Calculated properties

SevenNet-l3i5 (machine-learned potential) gives MgSm2Y (P4mm, #99) an elastic constant C44 of 20.79 GPa, a Poisson's ratio (Hill) of 0.355, an aggregate compressional wave velocity VP of 3.320 km s⁻¹, a vt (polycrystal) of 1.576 km s⁻¹ and a Debye temperature ΘD from the average sound velocity of 168.3 K.
SevenNet-l3i5 (machine-learned potential) predicts that AgGa4AlSe8 (P-42m) has an elastic constant C44 of 17.18 GPa, a Poisson's ratio (Hill) of 0.277, an aggregate compressional wave velocity VP of 3.277 km s⁻¹, a vt (polycrystal) of 1.821 km s⁻¹ and a Debye temperature ΘD from the average sound velocity of 204.3 K.
HSE06 gives ScRhCuZn (F-43m) an elastic constant C44 of 54.02 GPa and a Poisson's ratio (Hill) of 0.425.
PET-OMat-S (machine-learned potential) gives PdPt2Y (P4/mmm, #123) an elastic constant C44 of 79.11 GPa, a Poisson's ratio (Hill) of 0.317, an aggregate compressional wave velocity VP of 4.125 km s⁻¹, a vt (polycrystal) of 2.135 km s⁻¹ and a Debye temperature ΘD from the average sound velocity of 274.2 K.
SevenNet-l3i5 (machine-learned potential) gives InLaNi2 (R-3m, #166) an elastic constant C44 of 24.14 GPa, a Poisson's ratio (Hill) of 0.349, an aggregate compressional wave velocity VP of 3.935 km s⁻¹, a vt (polycrystal) of 1.893 km s⁻¹ and a Debye temperature ΘD from the average sound velocity of 233.2 K.
PET-MAD-S 1.6 (machine-learned potential) gives HfSbY (P4/nmm, #129) an elastic constant C44 of 37.89 GPa, a Poisson's ratio (Hill) of 0.293, an aggregate compressional wave velocity VP of 3.839 km s⁻¹, a vt (polycrystal) of 2.077 km s⁻¹ and a Debye temperature ΘD from the average sound velocity of 235.6 K.
PET-OMAD-S (machine-learned potential) gives BNb2P (P6_3/mmc, #194) an elastic constant C44 of 183.3 GPa, a Poisson's ratio (Hill) of 0.232, an aggregate compressional wave velocity VP of 7.362 km s⁻¹, a vt (polycrystal) of 4.347 km s⁻¹ and a Debye temperature ΘD from the average sound velocity of 597.0 K.
r²SCAN predicts that AlAs2Ga3Sb2 (R3m, #160) has an elastic constant C44 of 33.90 GPa, a Poisson's ratio (Hill) of 0.245, a Vickers hardness (empirical model) of 5.604 GPa, an aggregate compressional wave velocity VP of 4.671 km s⁻¹, a vt (polycrystal) of 2.714 km s⁻¹ and a Debye temperature ΘD from the average sound velocity of 302.9 K.
SevenNet-l3i5 (machine-learned potential) predicts that Au3InSb2 (I4/mmm, #139) has an elastic constant C44 of 5.86 GPa, a Poisson's ratio (Hill) of 0.431, an aggregate compressional wave velocity VP of 2.801 km s⁻¹, a vt (polycrystal) of 0.974 km s⁻¹ and a Debye temperature ΘD from the average sound velocity of 114.0 K.
PET-OMAD-S (machine-learned potential) gives CaMgTe2 (R-3m, #166) an elastic constant C44 of 31.40 GPa, a Poisson's ratio (Hill) of 0.247, an aggregate compressional wave velocity VP of 4.233 km s⁻¹, a vt (polycrystal) of 2.453 km s⁻¹ and a Debye temperature ΘD from the average sound velocity of 266.0 K.
PET-OMAD-S (machine-learned potential) gives Cu2O2Sr (I4_1/amd, #141) an elastic constant C44 of 19.45 GPa, a largest normal-mode wavenumber at the simulation cell's Brillouin-zone center of 607.9 cm^-1, a Poisson's ratio (Hill) of 0.361, an aggregate compressional wave velocity VP of 4.353 km s⁻¹, a vt (polycrystal) of 2.029 km s⁻¹ and a Debye temperature ΘD from the average sound velocity of 280.6 K.
PBEsol predicts that CuMgNiSn (F-43m, #216) has an elastic constant C44 of 76.11 GPa, a Drude plasma energy ħω_p averaged over directions of 6.496 eV, a (ρλ)_avg over directions of 10.64 10⁻¹⁶ Ω m², a Poisson's ratio (Hill) of 0.332, an aggregate compressional wave velocity VP of 4.753 km s⁻¹ and a vt (polycrystal) of 2.385 km s⁻¹.
LDA gives HfZn3 (Pm-3m) an elastic constant C44 of 86.24 GPa, a Poisson's ratio (Hill) of 0.314, an aggregate compressional wave velocity VP of 4.388 km s⁻¹, a vt (polycrystal) of 2.283 km s⁻¹ and a Debye temperature ΘD from the average sound velocity of 307.7 K.
PBEsol gives GeHfPd (F-43m, #216) an elastic constant C44 of 80.04 GPa, a Poisson's ratio (Hill) of 0.325, an aggregate compressional wave velocity VP of 4.652 km s⁻¹, a vt (polycrystal) of 2.371 km s⁻¹ and a Debye temperature ΘD from the average sound velocity of 298.9 K.
MACE-MPA-0 (machine-learned potential) gives AuMgY2 (P4/mmm, #123) an elastic constant C44 of 32.80 GPa, a Poisson's ratio (Hill) of 0.298, an aggregate compressional wave velocity VP of 3.615 km s⁻¹, a vt (polycrystal) of 1.939 km s⁻¹ and a Debye temperature ΘD from the average sound velocity of 219.4 K.
MACE-MPA-0 (machine-learned potential) gives Li2GeMoN4 (I-4) an elastic constant C44 of 62.86 GPa, a Poisson's ratio (Hill) of 0.268, an aggregate compressional wave velocity VP of 5.718 km s⁻¹, a vt (polycrystal) of 3.219 km s⁻¹ and a Debye temperature ΘD from the average sound velocity of 460.5 K.